## Zr3Ni2AuZn3 (P-62m), 197Au Mössbauer spectrum
r2SCAN results
ΔEQ(Au): 1.78 mm/s
Vzz at the Au nucleus: 16.8 ×10²¹ V/m²
EFG asymmetry (Au): 0.00

## TaFe2 (P63/mmc)
r2SCAN + spin-orbit coupling results
orbital moment μL of Ta for spins parallel to the c axis: 0.005 Bohr magnetons
orbital moment per Ta atom (M ∥ a): 0.008 Bohr magnetons

## Y4RuIr (P21/c, no. 14), 193Ir Mössbauer effect
r2SCAN results
ΔEQ(Ir): -2.47 mm/s
Vzz at the Ir nucleus: -16.0 ×10²¹ V/m²
EFG asymmetry (Ir): 0.14

## amorphous ZrO2, interstitial Pt, mean over sites, Fermi level at the valence band's top, against fcc Pt
r2SCAN results
remark: the same calculation in HSE06 failed its lab check; a learned potential made the glass
E_f (q = +3): -2.06 eV
E_f (q = +2): -1.64 eV
E_f (q = +1): 0.76 eV
E_f (q = 0): 2.35 eV
E_f (q = -1): 5.99 eV

## platinum silicide (Cmcm, no. 63)
r2SCAN results
Vzz at the Pt nucleus: 45.2 ×10²¹ V/m²
EFG asymmetry (Pt): 0.16

## BaOsTeO6 (P312)
r2SCAN results
Vzz at the Os nucleus: -22.7 ×10²¹ V/m²
EFG asymmetry (Os): 0.00

## MnNi9In2 (P4/mmm, no. 123)
r2SCAN + spin-orbit coupling results
magnetic anisotropy constant K: 0.070 MJ/m³
E_MCA: 0.011 meV per magnetic atom
magnetic anisotropy field HK: 0.29 T
magnetic hardness parameter κ: 0.49
upper bound on (BH)_max: 72 kJ/m³

## Ni3Ir2Cu (Fddd, no. 70), 193Ir Mössbauer effect
r2SCAN results
ΔEQ(Ir): 0.19 mm/s
Vzz at the Ir nucleus: 1.08 ×10²¹ V/m²
EFG asymmetry (Ir): 0.91

## SmVO3 (P21/c)
r2SCAN+U results
remark: 4f levels left out
computed smallest direct gap: 1.38 eV

## Ni4Pd2Pt3 (C2/m, no. 12)
r2SCAN + spin-orbit coupling results
Pd orbital moment for magnetization along [3 0 −4]: 0.009 Bohr magnetons
orbital moment μL of Pd for b-axis magnetisation: 0.014 Bohr magnetons

## silver indium telluride (I-42d, no. 122), In_i center, in the growth that favours it most
r2SCAN+rVV10 with HSE06 band edges results
formation energy at the VBM for charge state +3: 0.36 eV

## Ge/Si0.71875Ge0.1875Sn0.09375 heterojunction, strained to Ge (001)
HSE06 + spin-orbit coupling results
ΔEc (second layer relative to the first layer): -0.361 eV
ΔEv (first layer relative to the second layer): 0.373 eV
computed band gap of the second layer: 0.728 eV

## Y5IrAu2 (Pbam, no. 55)
r2SCAN results
Vzz at the Ir nucleus: 45.6 ×10²¹ V/m²
EFG asymmetry (Ir): 0.50
modulus of the iridium nuclear quadrupole coupling e²Qq/h: 901 MHz
highest Ir NQR frequency: 469 MHz
Vzz at the Au nucleus: -26.9 ×10²¹ V/m²
EFG asymmetry (Au): 0.46

## Ta2VF12 (P-1, no. 2)
r2SCAN + spin-orbit coupling results
Ta orbital moment for magnetization along [1 −0.45 0.52]: -0.007 Bohr magnetons
V orbital moment for magnetization along [1 −0.45 0.52]: -0.034 Bohr magnetons
Ta orbital moment for magnetization along [1 −0.88 −0.43]: -0.006 Bohr magnetons
V orbital moment for magnetization along [1 −0.88 −0.43]: -0.032 Bohr magnetons

## CaB12H12 (C2/c), at 300 K
r2SCAN results
frequency at 50% cumulative lattice thermal conductivity: 73 cm-1
frequency at 90% cumulative lattice thermal conductivity: 174 cm-1

## NbCrNi6 (Pmm2)
r2SCAN + spin-orbit coupling results
magnetic anisotropy constant K: 0.072 MJ/m³
E_MCA: 0.041 meV per magnetic atom

## Mn4NiAuN2 (P-6m2, no. 187), 197Au Mössbauer effect
r2SCAN results
ΔEQ(Au): 0.62 mm/s
Vzz at the Au nucleus: 5.29 ×10²¹ V/m²
EFG asymmetry (Au): 0.79

## tetragonal Pb2ZrTiO6(110) [perovskite (100)]/cubic ZnSe(100) heterointerface
r2SCAN+rVV10 with HSE06 band edges results
ΔEv (film relative to the substrate): -0.78 eV
ΔEc (film relative to the substrate): -0.01 eV

## FeNi15Zn4 (P4/mmm, no. 123)
r2SCAN + spin-orbit coupling results
magnetic anisotropy constant K: -0.21 MJ/m³
E_MCA: -0.018 meV per magnetic atom

## PuGa (Immm, no. 71)
r2SCAN results
Re εr at 633 nm wavelength: -1.8

## antimony telluride (C2/m, no. 12)
r2SCAN + spin-orbit coupling results
remark: The undoped crystal's own electrons and holes change the coefficient by 10 μV/K or more up to 10¹⁹ per cm³ at 600 K and up to 10²⁰ at 900 K, and the second set's often at heavier doping and lower temperature too. Those values, of which some even have their sign reversed, hang on the gap, and on giving electrons and holes the same relaxation time. r2SCAN usually makes a gap too narrow. HSE06 gives these bands a gap of 0.38 eV
undoped Seebeck coefficient along the third-best conducting direction at 900 K: -11 uV/K

## Sr2Cu(HSeO3)2(SeO3)2 (P-1, no. 2), at 300 K
r2SCAN results
heat-capacity-weighted anharmonic phonon linewidth as a percentage of frequency: 2.6

## Ta4NbC4 (I4/m, no. 87), v_Ta⁰ center, Ta-rich
r2SCAN results
remark: ends as Nb on Ta's site, 4.5 Å from a vacancy of Nb
ΔM_net: 0.0 Bohr magnetons

## Y3MnGa3Ge2 (P-62m, no. 189)
r2SCAN + spin-orbit coupling results
orbital moment μL of Mn for spins parallel to the c axis: 0.007 Bohr magnetons
orbital moment per Mn atom (M ∥ a): 0.014 Bohr magnetons

## La2IrAuC (P4/mmm, no. 123), 193Ir Mössbauer effect
r2SCAN results
ΔEQ(Ir): -11.34 mm/s
Vzz at the Ir nucleus: -73.5 ×10²¹ V/m²
EFG asymmetry (Ir): 0.00

## SnGe7Te8 (R3m, no. 160), Sn_Ge center, site 9b at 0.17 0.83 0.33, in the growth that favours it most
r2SCAN+rVV10 with HSE06 band edges results
formation energy at the VBM for charge state 0: 0.03 eV

## theta-alumina, nearest-neighbor Hf_Al–v_O pair
HSE06 results
remark: Hf_Al–v_O(+3) is lower with its parts further apart
binding energy for Fermi level at the valence band maximum (isolated defects minus complex): -1.27 eV

## Ge3Te2Se (P3m1, no. 156)
r2SCAN + spin-orbit coupling results
remark: The undoped crystal's own electrons and holes change the coefficient by 10 μV/K or more up to 10¹⁸ per cm³ at 600 K and up to 10¹⁹ at 900 K, and the second set's often at heavier doping and lower temperature too. Those values, of which some even have their sign reversed, hang on the gap, and on giving electrons and holes the same relaxation time. r2SCAN usually makes a gap too narrow. HSE06 gives these bands a gap of 0.57 eV
thermoelectric power of the undoped crystal parallel to the a axis at 900 K: -35 uV/K

## BaGdAuS3 (Cmcm, no. 63), 197Au Mössbauer effect
r2SCAN results
ΔEQ(Au): -1.55 mm/s
Vzz at the Au nucleus: -13.5 ×10²¹ V/m²
EFG asymmetry (Au): 0.74

## chalcopyrite AgGaS2 (I-42d), on the r2SCAN structure
r2SCAN with independent particles and G0W0's gap, at 589 nm results
birefringence Δn: 0.0489
experiment: size of the birefringence 0.053 (single crystal, negative uniaxial)

## Cu2ZnIn2S5 (Cm, no. 8), N_S center, site 2a at 0.3 0 0.53
DD-RSH-CAM results
charge-state transition level (0/-1) referenced to the VBM: 0.77 eV
charge-state transition level (0/-1) under the CBM: 0.90 eV

## BaHgS2 (Pmc21, no. 26)
HSE06 + spin-orbit coupling results
Seebeck coefficient α at 900 K without doping: -768 uV/K